MoSTe in R3m, under uniaxial strain of +2% in the [1-100] direction
functional: PET-OMat-S+D3(BJ) (machine-learned potential)
lowest q = 0 optical phonon frequency ν<sub>opt</sub> (minus sign if imaginary): 164.6 1/cm

ordered Ge<sub>0.75</sub>Si<sub>0.25</sub> in C2/m, -3% (001) biaxial strain
functional: DFT (PBEsol)
lowest q = 0 optical phonon frequency ν<sub>opt</sub> (minus sign if imaginary): 38.43 1/cm

Ga<sub>2</sub>Cs<sub>2</sub>SO<sub>3</sub> in R-3m
functional: SevenNet-0 (machine-learned potential)
lowest q = 0 optical phonon frequency ν<sub>opt</sub> (minus sign if imaginary): -153.8 1/cm

SrB<sub>6</sub> (strontium boride) in Pm-3m
functional: PET-OMAD-S (machine-learned potential)
lowest q = 0 optical phonon frequency ν<sub>opt</sub> (minus sign if imaginary): 210.3 1/cm

wurtzite aluminium antimonide
functional: MACE-MPA-0+D3(BJ) (machine-learned potential)
lowest q = 0 optical phonon frequency ν<sub>opt</sub> (minus sign if imaginary): 51.82 1/cm

Sn<sub>5</sub>In in F222
functional: PET-OMat-S (machine-learned potential)
lowest q = 0 optical phonon frequency ν<sub>opt</sub> (minus sign if imaginary): 12.18 1/cm

NiRuSi<sub>2</sub> in P4/mmm
functional: SevenNet-l3i5 (machine-learned potential)
lowest q = 0 optical phonon frequency ν<sub>opt</sub> (minus sign if imaginary): 122.0 1/cm

ordered Hg<sub>0.8</sub>Zn<sub>0.2</sub>S in I-4m2
functional: PET-MAD-S 1.6 (machine-learned potential)
lowest q = 0 optical phonon frequency ν<sub>opt</sub> (minus sign if imaginary): 19.76 1/cm

alpha-NaH<sub>2</sub>N
functional: DFT (PBEsol)
lowest q = 0 optical phonon frequency ν<sub>opt</sub> (minus sign if imaginary): -43.23 1/cm
average ε<sub>∞</sub>: 2.653
long-wavelength refractive index n<sub>∞</sub> averaged over polarisation directions: 1.629

tetragonal rutile tin(IV) oxide
functional: PET-MAD-S 1.6 (machine-learned potential)
lowest q = 0 optical phonon frequency ν<sub>opt</sub> (minus sign if imaginary): 116.0 1/cm

ordered KCl<sub>0.5</sub>Br<sub>0.5</sub> in R-3m, +0.75% (0001) biaxial strain
functional: DFT (PBE)
lowest q = 0 optical phonon frequency ν<sub>opt</sub> (minus sign if imaginary): 77.92 1/cm

NaCaIn3P4 in P-43m, on the lattice of NaSrIn3P4
functional: DFT (PBE)
lowest q = 0 optical phonon frequency ν<sub>opt</sub> (minus sign if imaginary): 66.34 1/cm

SnPbSeTe in R3m, P = 1 GPa
functional: DFT (PBE)
lowest q = 0 optical phonon frequency ν<sub>opt</sub> (minus sign if imaginary): 27.84 1/cm

In2S3 in R-3m
functional: PBE+D3(BJ)
lowest q = 0 optical phonon frequency ν<sub>opt</sub> (minus sign if imaginary): -81.20 1/cm

ordered K<sub>0.5</sub>Li<sub>0.5</sub>TaO<sub>3</sub> in R3
functional: MACE-MPA-0 (machine-learned potential)
lowest q = 0 optical phonon frequency ν<sub>opt</sub> (minus sign if imaginary): 48.42 1/cm

cinnabar mercury(II) telluride, +2% (0001) biaxial strain
functional: DFT (r2SCAN)
lowest q = 0 optical phonon frequency ν<sub>opt</sub> (minus sign if imaginary): 22.76 1/cm

ordered Al<sub>0.5</sub>Ga<sub>0.5</sub>N in P3m1, -3% (11-20) biaxial strain
functional: DFT (r2SCAN)
lowest q = 0 optical phonon frequency ν<sub>opt</sub> (minus sign if imaginary): 188.2 1/cm

ordered In<sub>0.5</sub>GaAl<sub>0.5</sub>O<sub>3</sub> in R3
functional: DFT (PBEsol)
lowest q = 0 optical phonon frequency ν<sub>opt</sub> (minus sign if imaginary): 149.8 1/cm

Ni<sub>4</sub>PdCoFe<sub>2</sub> in Pmmm
functional: SevenNet-0 (machine-learned potential)
lowest q = 0 optical phonon frequency ν<sub>opt</sub> (minus sign if imaginary): 98.16 1/cm

CdTi2SnO6 in R3
functional: SevenNet-0 (machine-learned potential)
lowest q = 0 optical phonon frequency ν<sub>opt</sub> (minus sign if imaginary): 82.89 1/cm

beta-Sn in I41/amd
functional: GFN1-xTB (tight binding)
lowest q = 0 optical phonon frequency ν<sub>opt</sub> (minus sign if imaginary): -53.80 1/cm

hexagonal diamond Si in P63/mmc, +4.5% biaxial strain in the (0001) plane, other dimensions held
functional: SCC-DFTB (tight binding)
lowest q = 0 optical phonon frequency ν<sub>opt</sub> (minus sign if imaginary): 130.7 1/cm

2H-WSSe, (0001) plane strained biaxially by +2%, remaining dimensions unchanged
functional: GFN1-xTB (tight binding)
remark: doubtful: it relaxed to a cell whose proportions differ from the given one's by over 8%
lowest q = 0 optical phonon frequency ν<sub>opt</sub> (minus sign if imaginary): 20.98 1/cm

PbF2 in Fm-3m, +3% biaxial strain in the (111) plane, other dimensions held
functional: DFT (PBEsol)
lowest q = 0 optical phonon frequency ν<sub>opt</sub> (minus sign if imaginary): 58.86 1/cm
average ε<sub>∞</sub>: 3.337
long-wavelength refractive index n<sub>∞</sub> averaged over polarisation directions: 1.827
extraordinary minus ordinary refractive index: 0.007
expt.: unstrained PbF2 (cubic, Fm-3m): refractive index 1.7649 (single crystal, at 600 nm); unstrained PbF2 (fluorite, Fm-3m): electronic permittivity 2.9 (approximate value)

α-Ti in P63/mmc, +0.5% biaxial strain in the (0001) plane
functional: GFN1-xTB (tight binding)
lowest q = 0 optical phonon frequency ν<sub>opt</sub> (minus sign if imaginary): 153.0 1/cm

hcp Ru in P63/mmc, -1.6% biaxial strain in the (10-10) plane
functional: EAM (force field)
lowest q = 0 optical phonon frequency ν<sub>opt</sub> (minus sign if imaginary): 126.1 1/cm

SrMnP2 in P4/nmm
functional: PET-OMat-S (machine-learned potential)
remark: not the ground state
lowest q = 0 optical phonon frequency ν<sub>opt</sub> (minus sign if imaginary): -366.8 1/cm

TaPb<sub>2</sub>AlO<sub>6</sub> in Pmm2
functional: SevenNet-l3i5 (machine-learned potential)
lowest q = 0 optical phonon frequency ν<sub>opt</sub> (minus sign if imaginary): 20.70 1/cm

SbAs (antimony arsenide) in R3m
functional: DFT-LDA
lowest q = 0 optical phonon frequency ν<sub>opt</sub> (minus sign if imaginary): 123.0 1/cm

ordered Mg<sub>0.75</sub>Zn<sub>0.25</sub>Se in Cmmm
functional: SevenNet-0 (machine-learned potential)
lowest q = 0 optical phonon frequency ν<sub>opt</sub> (minus sign if imaginary): 57.70 1/cm

TlY<sub>2</sub>P<sub>3</sub> in P-6m2
functional: PET-OMAD-S (machine-learned potential)
lowest q = 0 optical phonon frequency ν<sub>opt</sub> (minus sign if imaginary): 55.48 1/cm

cubic MoBaO<sub>3</sub>, P = 2 GPa
functional: DFT (r2SCAN)
lowest q = 0 optical phonon frequency ν<sub>opt</sub> (minus sign if imaginary): 148.2 1/cm